lead bismuth selenide (Pb₂Bi₂Se₅) (space group Pnma) was studied in r²SCAN+rVV10, where its E_f equals -0.51 eV/atom. ScMg2 (space group Cmcm) was studied in DFT (r2SCAN), where its compression modulus equals 46 GPa.